## Zn4Si3GeN8 (space group P1, #1)
HSE results
calculated electronic band gap: 4.60 eV

## RbTl2CO3F (space group P21/m)
GGA-PBEsol results
calculated electronic band gap: 2.89 eV